DFT results

HSE predicts that Mn on Ga's site next to interstitial F in wurtzite GaN [P63mc] (charge 0, spin 3/2, about Cs symmetry, nucleus: Ga with 4 N at 1.94 to 1.98 Å, 3.22 Å from the atom with the most spin, mean of 2 alike) has a nuclear quadrupole coupling constant (NQCC) of gallium-69 of 8.40 MHz, a quadrupolar asymmetry parameter η<sub>Q</sub> of 0.28, an atomic spin population (Voronoi partitioning) of 0.007 electrons, a net s-electron spin within the atom's projector augmented-wave sphere of 0.003 electrons and a PAW-sphere p spin population of the atom of 0.005 electrons.
HSE predicts that Mg on Ga's site next to N on O's site in beta-Ga2O3 [C2/m] (charge +3, spin 1/2, on the O site with 3 Ga at a mean 1.91 Å and the Ga site with 6 O at a mean 2.00 Å, about C1 symmetry, nucleus: Ga with 4 O at 1.77 to 1.98 Å, 2.58 Å from the atom with the most spin) has a nuclear quadrupole coupling constant (NQCC) of gallium-69 of 52.7 MHz, a quadrupolar asymmetry parameter η<sub>Q</sub> of 0.36, an atomic spin population (Voronoi partitioning) of 0.014 electrons, a net s-electron spin within the atom's projector augmented-wave sphere of 0.004 electrons, a PAW-sphere p spin population of the atom of 0.008 electrons and a d-orbital spin population in the atom's PAW sphere of 0.004 electrons.